Simulation summary

gaseous Cr(CO)5(N2), name: pentacarbonyl(dinitrogen)chromium; ωB97X-D3(BJ); length of the shortest bond between central Cr and ligand C 1.876 angstrom; maximum Cr–C distance (central atom to ligand) 1.914 angstrom; distance from the chromium centre to a ligand nitrogen atom 2.021 angstrom; smallest carbon–chromium–carbon angle 89 degrees; maximum bond angle θ(C-Cr-C) 179 degrees; smallest C–Cr–N bond angle 91 degrees
gaseous Cr(CO)4(PF3)⁺, doublet, cation of: tetracarbonyl(trifluorophosphine)chromium; ωB97X-D3(BJ) (remark: a ground state's spin is unsure); length of the shortest bond between central Cr and ligand C 1.968 angstrom; maximum Cr–C distance (central atom to ligand) 1.999 angstrom; R_Cr–P 2.311 angstrom; smallest carbon–chromium–carbon angle 86 degrees; maximum bond angle θ(C-Cr-C) 177 degrees; smallest C–Cr–P bond angle 86 degrees